| Compound | Symmetry | Case | Method | Result |
|---|---|---|---|---|
| HgZn₅Te₆ | Cm, no. 8 | -1% biaxial strain parallel to (100) | r2SCAN | average volume per atom 29 Å3/atom |
| BiSb₃Se₃Te₃ | - | free-standing 2D crystal | rSCAN | CBM effective mass 0.12 m0 |
| MnIr3 | Cmcm | +2% biaxial strain in the (001) plane | PBE | theoretical VBM–CBM gap 0.0 eV |
| ZnFeCo₄S₈ | F4̄3m, no. 216 | - | PET-OMat-S (machine-learned potential) | average volume per atom 16 Å3/atom |